When Ag4SnGe3P4H12I12 (P1) is calculated with HSE06, the formation energy is -0.26 eV/atom.
When LaAlTeO6 (P-31c) is calculated with HSE06, the computed band gap is 5.67 eV.
When the (20-1) surface of Ga3Te2S (C2/m) is calculated with r2SCAN+rVV10, the surface energy is 0.13 J/m2.
When rocksalt SrO is calculated with r2SCAN (remark: no self-trapped carrier was found), the electron self-trapping energy is 0.00 eV.
When CuIn2PS2 (I-4m2) is calculated with r2SCAN, the volume is 22.7 Å³/atom.
We ran r2SCAN on CoPdSn2Te2 (P21/c) and found that its volume is 22.1 Å³/atom.
We ran r2SCAN+U on Cr5O12 (Pbcn) and found that its formation energy is -1.84 eV/atom. Measurements on it find a formation enthalpy of -2935.1 kJ/mol (298 K).
When 2H-MoTe2 (P63/mmc) is calculated with the study of doping limits (r2SCAN+rVV10, against HSE06's band edges), the p-type doping limit above the valence-band top is -1.19 eV and the n-type doping limit below the conduction-band bottom is -0.85 eV.